First-principles data

Sn5Ge6C in Cm by BEEF-vdW → density of states within about 0.4 eV of the Fermi level 0.136 states/eV per atom
Cu1 Pt7 in Fm-3m, hafnium-for-copper substitution, 1/4 substitution by DFT (r2SCAN) → lattice constant a 7.841 Å, mean distance from the doped site to its 12 nearest neighbours 2.796 Å, change in volume per atom 1.389 %
C2 Si1 Ta2 Ti1 in I4mm, neutral titanium-site vacancy, 30 atoms per supercell, pure elements as reference by DFT (r2SCAN) → defect formation energy 6.46 eV
ordered BaAgAs0.5Sb0.5 in Amm2 by hybrid DFT (HSE06) → computed band gap 0.38 eV
Co8 Ir4 Ni1 Pt1 in C2 by DFT-PBEsol (remark: doubtful: it relaxed to a cell whose proportions differ from the given one's by over 8%) → volume 11.8 Å³ per atom
AuInSn in F-43m, (110) surface, 7.0 Å film by SCAN+rVV10 → computed band gap 0.00 eV
Ni1 S1 Se1 in P213, (001) face, 14.2 Å thick film by MACE-MPA-0 (machine-learned potential) → surface energy 0.17 J/m²
ordered Hg0.4Zn0.6Se0.2Te0.8 in Cm by PET-MAD-S 1.6 (machine-learned potential) → volume 30.0 Å³ per atom
ordered Hf0.5Zr1.5N in Amm2, (010) face, 3.8 Å thick film by DFT-PBEsol → work function 3.60 eV
Ni1 Pt2 Ta1 in Pmmn, (100) face, 4.4 Å thick film by DFT-PBEsol (remark: doubtful: the cell's symmetry or starting geometry may have kept it from a lower structure) → surface energy 2.36 J/m²
Mo2 Nb2 W3 in R-3m, neutral tungsten-on-molybdenum antisite defect, 28 atoms per supercell, pure elements as reference by hybrid DFT (HSE06) (remark: doubtful: it includes the strain energy of another functional's geometry) → defect formation energy 0.12 eV
CaGe2 in P-3m1, neutral Ge vacancy (site 2 of 4), 36-atom cell by hybrid DFT (HSE06) → density of states within about 0.4 eV of the Fermi level 0.154 states/eV per atom
2H-YCuO2 by HSE06+SOC → computed widest gap near the Fermi level 3.955 eV, computed gap between filled and empty levels 3.955 eV [experiment: YCuO2 (phase not stated): optical gap 3.5 eV]
Ca2Pt3AlGe4 in P-4m2, neutral Ca interstitial, 30-atom cell by r2SCAN+SOC → density of states within about 0.4 eV of the Fermi level 0.334 states/eV per atom
Co1 Hf1 Si3 in Cmmm, (100) face, 7.6 Å thick film by DFT (r2SCAN) → work function 4.64 eV
Al1 C2 K1 O6 in R-3, nitrogen-for-oxygen substitution, x_N = 4.17% by r2SCAN+D4 → net spin moment of the cell 1 μB, largest spin moment on one atom 0.459 μB
ordered In0.5Al0.5P0.5As0.5 in Pmn21, (100) face, 10.2 Å thick film by HSE06@PBE → computed band gap 1.74 eV
Fe2 Ga2 S5 in P63/mmc, sheet, 1 monolayer by DFT (LDA) (remark: not the ground state) → net moment 0.77 μB per atom
As1 Na1 Sr1 in F-43m, (110) face, 7.6 Å thick film by revTPSS → computed band gap 0.86 eV
Ru1 Si2 Sr1 in P21/m, (010) face, 8.1 Å thick film by PET-OMAD-S (machine-learned potential) → surface energy 1.20 J/m²
In3Al2AsSb4 in I-4m2, (100) surface, 8.9 Å film by WC → ionization potential 4.51 eV
Ta6SnAu in Pm-3 by DFT-PBEsol → volume 17.8 Å³ per atom
Cs2 H6 In1 Na1 in Fm-3m by DFT (r2SCAN) → computed widest gap near the Fermi level 1.849 eV, computed gap between filled and empty levels 1.849 eV
Si6C5Ge in Pm, P substituting for C (site 5 of 5), 5% P by r2SCAN+rVV10 → density of states within about 0.4 eV of the Fermi level 0.103 states/eV per atom
Pd2CuAl3 in P-3m1, (11-20) surface, 4.3 Å film by DFT-PBEsol → work function 4.77 eV
ordered BaCoSi0.5Ge0.5 in Imma by DFT-PBEsol → energy of formation -0.46 eV per atom
Sr2NiO3Cl, (100) film, about 8 Å thick, with Co for the outermost Ni by DFT-PBEsol → work function 4.38 eV
Hf3 Mn1 Zr2 in Cmmm, (100) face, 7.3 Å thick film by rev-vdW-DF2 → work function 4.34 eV
Au2 P1 Rb1 Se4 in I222, (010) face, 8.0 Å thick film by DFT-PBEsol → ionization potential 5.11 eV
Bi1 Te4 Tl5 in C2/m, (100) face, 9.6 Å thick film by HISS (remark: doubtful: it includes the strain energy of another functional's geometry) → surface energy 0.10 J/m²
ordered Mg0.5Zn0.5Ga2Se3Te in C2 by HSE12 → hole mass (harmonic mean over directions) 0.393 m_e
Al1 Bi2 O6 Sc1 in P21/c, (010) face, 11.2 Å thick film by hybrid DFT (HSE06) → computed band gap 3.29 eV